[r²SCAN on r²SCAN+rVV10 geometries] Ru(0001) fully covered with fcc-site H, C atom (in a molecule with no bond to the surface; bonded to 2 H, C and S) of intact adsorbed HexSH, adsorption density 0.99 nm⁻²: Bader charge of C (ground state) = -0.05 e, Bader charge of C (with the core hole, counting its charge) = -1.06 e, adsorbate's gain of Bader electrons with the core hole (which overstates the charge transfer) = 0.29
[r²SCAN on r²SCAN+rVV10 geometries] bare (111)-oriented copper surface, C atom (in CH3; bonded to 3 H, and to 3 Cu of the surface; one of 2 alike) of the adsorbed product of the step AlMe* → Al* + Me* (earlier: AlMe3 monomer dissociates at its bond to Me, then the fragment gives Me to the face), adsorption density 1.14 nm⁻² (remark: the product may have lower forms): Bader charge of C (ground state) = -0.45 e, Bader charge of C (with the core hole, counting its charge) = -1.20 e, adsorbate's gain of Bader electrons with the core hole (which overstates the charge transfer) = 0.68
[r²SCAN on r²SCAN+rVV10 geometries] Ge(100)-p(2×2) (clean, buckled dimers), C atom (bonded to 3 C and Ru) of intact adsorbed Ru(EtCp)2, adsorption density 0.78 nm⁻² (remark: partly dissociated, with a bond stretched by over 18%; less sure, as electrons probably drifted into a level that the hole pulls down): Bader charge of C (with the core hole, counting its charge) = -1.19 e, adsorbate's gain of Bader electrons with the core hole (which overstates the charge transfer) = 0.48
[r²SCAN on r²SCAN+rVV10 geometries] siloxane-terminated α-quartz SiO2(0001) surface, C atom (bonded to 3 H and Al; one of 2 alike) of intact adsorbed AlMe2(OiPr), adsorption density 0.70 nm⁻²: Bader charge of C (ground state) = -0.74 e, Bader charge of C (with the core hole, counting its charge) = -1.39 e, adsorbate's gain of Bader electrons with the core hole (which overstates the charge transfer) = 0.06
[r²SCAN on r²SCAN+rVV10 geometries] OH-terminated m-HfO2(-111) (terminal OH: 2.3 nm⁻², bridging OH: 2.3 nm⁻²), C atom (in C3NiO3; bonded to O and Ni, and to Hf of the surface) of the adsorbed product of the step Ni(CO)4 → Ni(CO)3* + CO, adsorption density 0.76 nm⁻² (remark: the product may have lower forms; less sure, as electrons probably drifted into a level that the hole pulls down): Bader charge of C (with the core hole, counting its charge) = 0.38 e, adsorbate's gain of Bader electrons with the core hole (which overstates the charge transfer) = 0.23
[r²SCAN on r²SCAN+rVV10 geometries] bare (110)-oriented molybdenum surface, C atom (bonded to 3 H and Al) of intact adsorbed AlMeCl2, adsorption density 0.89 nm⁻² (remark: at best metastable, as a reacted form is lower): Bader charge of C (ground state) = -0.72 e
[r²SCAN on r²SCAN+rVV10 geometries] clean diamond(100)-(2×1) surface with symmetric dimers, C atom (in C8H23HfN4; bonded to 3 H and N; one of 7 alike) of reacted Hf(NMe2)4 (split into C8H23HfN4 (on C) and H (on C)), adsorption density 0.99 nm⁻² (remark: other products may be lower): Bader charge of C (ground state) = 0.47 e, Bader charge of C (with the core hole, counting its charge) = -0.76 e, adsorbate's gain of Bader electrons with the core hole (which overstates the charge transfer) = 0.25, range of the initial-state C 1s shifts over the like atoms (highest less lowest) = 0.61 eV
[r²SCAN on r²SCAN+rVV10 geometries] hydroxylated β-Ga2O3(010), with 5.8 terminal OH and 5.8 bridging OH per nm², C atom (in C2H5O; bonded to 3 H and C) of the adsorbed product of the step OH* + EtOH → OEt* + H2O, coverage 0.73 per nm² (remark: the product may have lower forms): Bader charge of C (ground state) = 0.00 e, Bader charge of C (with the core hole, counting its charge) = -1.09 e, adsorbate's gain of Bader electrons with the core hole (which overstates the charge transfer) = 0.12
[r²SCAN on r²SCAN+rVV10 geometries] bare (110)-oriented tungsten surface, C atom (bonded to 3 H and C) of intact adsorbed Pt(MeCp)Me3, adsorption density 0.88 nm⁻² (remark: partly dissociated, with a bond stretched by over 18%; at best metastable, as a reacted form is lower): Bader charge of C (ground state) = 0.03 e, Bader charge of C (with the core hole, counting its charge) = -1.14 e, adsorbate's gain of Bader electrons with the core hole (which overstates the charge transfer) = 0.64
[r2SCAN meta-GGA] one carbon atom introduced into the amorphous MoN structure, in one cell, at the highest saddle of the easiest endless path, with nearby atoms Mo 1.91, N 1.95, Mo 2.07, Mo 2.22 Å away (remark: a learned potential made the glass): Bader charge of C = -0.75 e, rough partial volume of C = 3.5 Å³, largest displacement of a host atom (one of N) = 1.38 Å
[r2SCAN meta-GGA] 4H-silicon carbide (space group #186), defect pair of a C self-interstitial and Si-site Ti, 4H, q = -2, Si site (4 × C at 1.88–1.89 Å) + C site (4 × Si at 1.88–1.90 Å): Bader charge of C (one atom 3.9 Å from the defect's centre) = -2.74 e
[r²SCAN on r²SCAN+rVV10 geometries] OH-terminated amorphous Ta2O5 (4.7 OH nm⁻²), C atom (in C6H17HfN2O; bonded to 2 H, N and C; one of 2 alike) of the adsorbed product of the step O-Hf(NEtMe)3* + H2O → O-Hf(NEtMe)2(OH)* + HNEtMe (earlier: Hf(NEtMe)4 binds at O-H and loses NEtMe as HNEtMe), adsorption density 0.79 nm⁻² (remark: one small patch, and a learned potential made the glass; the surface is metastable, as it has a lower form; the product may have lower forms): Bader charge of C (ground state) = 0.46 e, Bader charge of C (with the core hole, counting its charge) = -0.73 e, adsorbate's gain of Bader electrons with the core hole (which overstates the charge transfer) = 0.10